Crystal	Symmetry	System	Method	Remark	Result
GePbSi14	P-42m	Ga_{Si} (site 5 of 5), 1 in every 28 substituted	DFT-PBE	-	substitution energy 0.28 eV
GeSiW (110)	I4mm	9.2 Å thick film	PW91	-	work function 4.42 eV
rhombohedral Br3Cr	-	sheet, layer count 1	hybrid DFT (HSE06)	-	electron affinity 4.44 eV
Mg6S2Se3Te	P3m1	Cl_{Se} (site 1 of 3), 1 in every 12 substituted	MACE-MPA-0 (machine-learned potential)	-	substitution energy 0.03 eV
AlInO2S	P1	-	MACE-MPA-0 (machine-learned potential)	doubtful: the cell and its end members may not have kept one structure	energy of mixing ΔE_mix (reference states: InAlO3 and InAlS3, both in space group R32) -4.205 meV/atom
AgAl (11-20)	R-3m	5.8 Å thick film	WC	doubtful: it includes the strain energy of another functional's geometry	surface energy 1.11 J/m2
O5TiW (100)	Pmn2_1	3.8 Å thick film	DFT (r2SCAN)	doubtful: it includes the strain energy of another functional's geometry	surface energy 0.56 J/m2
Nb2Pt2SSe7	Pm	-	PBE+D3(BJ)	-	calculated band-gap energy 0.00 eV
Sc2InAl2N5	C2/m	-	DFT (LDA)	-	calculated maximum gap around the Fermi energy 1.684 eV; calculated HOMO-LUMO energy gap ΔEHL 1.684 eV
BaCaO6Zr2	P4/mmm	-	SevenNet-0 (machine-learned potential)	-	V/N 14.9 Å³ per atom
příbramite (CuSbSe2)	-	-	PET-MAD-S 1.6 (machine-learned potential)	-	V/N 24.2 Å³ per atom
BiSbTe3	Cm	-	PBE+D3	doubtful: it includes the strain energy of another functional's geometry	formation energy -0.18 eV atom⁻¹